compound; space group; case; method; largest lasting moment of a d shell in the paramagnet [μB]; largest instantaneous moment of a d shell [μB]; mass enhancement of the quasiparticles
tetragonal Hf2Ni2Au; P4/mbm; (100) surface plane, t_film = 3.5 Å; PBEsol+DMFT; 0.055; 1.044; 1.110